DFT results

[LAK on r2SCAN geometries] reduced-density amorphous InGaZnO4 (ρ = 5.24 g cm⁻³), O atom (neighbours Ga at 1.83 Å (which has 4 O), Zn at 1.88 Å (3 O), Zn at 1.90 Å (3 O); 3.32 Å from the defect) at an O vacancy holding one H (charge +1; as H on metal; the missing O was bonded to 1 In and 2 Zn; nearest metals Zn at 1.8 Å, In at 2.2 Å, Zn at 2.9 Å, Ga at 3.1 Å and Ga at 3.2 Å) (remark: such values missed their lab check; a learned potential made the glass): oxygen-17 quadrupolar coupling C_Q = 5.00 MHz, asymmetry parameter η of the electric field gradient tensor = 0.16